First-principles data

[optB88-vdW] Mo1 Re2 Te8 W1 (Pm), at 1.5 GPa: N(E) within ~0.4 eV of E_F = 0.409 states/eV per atom
[r²SCAN+rVV10] Ag1 Al1 O8 Te2 (P2/c): N(E) within ~0.4 eV of E_F = 0.164 states/eV per atom
[PBE+D3(BJ)] beta-MoTe₂, +4.5% biaxial strain in the (001) plane: N(E) within ~0.4 eV of E_F = 0.434 states/eV per atom, total energy per atom referenced to zero strain = 45.18 meV/atom, average in-plane stress (σ_xx + σ_yy)/2 (tensile > 0) = 6.402 GPa
[DFT (PBE)] Co2 Fe3 Rh1 (Pmma), +1.6% uniaxial strain along [001]: N(E) within ~0.4 eV of E_F = 0.826 states/eV per atom, electron spin polarization in an energy window around E_F = -57.58 %, highest spin magnetic moment among all atomic sites = 2.966 μ_B, total energy per atom referenced to zero strain = 1.013 meV/atom, σ (uniaxial, tension positive) = 1.746 GPa